HISS predicts that FeBe12 [I4/mmm] has a near-Fermi-level density of states (DOS, window half-width ≈ 0.4 eV) of 0.097 states/eV per atom. rVV10 gives a neutral N vacancy (site 1 of 4) in Al2B5N7 [Cm] (70-atom cell, from the pure elements) an E_form of 4.5 eV.